Computed values

When a Cu atom occupying a Ge lattice site in trigonal PtGe2Te2I2Cl2 (P-3m1) is calculated with a hydrogen-like model (on r2SCAN+rVV10's band mass) (remark: a hydrogen-like estimate), the Cu acceptor level above the valence band maximum is 0.00 eV and the deepest defect energy level (above the VBM or below the CBM, whichever is closer) is 0.00 eV. We ran a hydrogen-like model (on r2SCAN+rVV10's band mass) on Cu on Ge's site in GeMo2Te4Cl2 (P-3m1) (remark: a hydrogen-like estimate) and found that its Cu acceptor level above the valence band maximum is 0.09 eV and its deepest defect energy level (above the VBM or below the CBM, whichever is closer) is 0.09 eV. When a Cu atom occupying a Zn lattice site in zinc(II) selenide is calculated with r2SCAN+rVV10, against HSE06's band edges, the Cu acceptor level above the valence band maximum is 1.09 eV and the deepest defect energy level (above the VBM or below the CBM, whichever is closer) is 1.09 eV. We ran r2SCAN+rVV10, against HSE06's band edges on Cu on Zn's site in ZnIn2Se4 (I-4) and found that its Cu acceptor level above the valence band maximum is 1.01 eV and its deepest defect energy level (above the VBM or below the CBM, whichever is closer) is 0.93 eV.